DFT results

With PW91, we obtain for the (11-20) facet of wurtzite GaAs (film thickness 8.0 Å) an electron affinity (EA) of 3.9 eV. Experiment gives GaAs (F-43m) an electron affinity of 4.07 eV (p-type).
Calculations on the (110) surface of AlN (Fm-3m) (10.0 Å film) with DFT-PBEsol yield an electron affinity (EA) of 3.5 eV. Experiment gives AlN (wurtzite, P63mc) an electron affinity of 1.9 eV (298 K).
With rev-vdW-DF2, we obtain for a two-dimensional (2D) nanosheet of InGa3Se4 (Cm, no. 8) (2-layer-thick film) (remark: doubtful) an electron affinity (EA) of 4.5 eV.
Calculations on a sheet of InGaS2 (R3m) (1 layer) with PBE+D3(BJ) (remark: doubtful) yield an electron affinity (EA) of 4.5 eV.